DFT results

Calculations on ordered MgS₀.₅Se₀.₅ [P4̄m2] (ε_[001] = +1.2%, uniaxial) with LDA yield an E_strained − E_unstrained of 0.273 meV/atom and a tension-positive uniaxial stress of 0.323 GPa.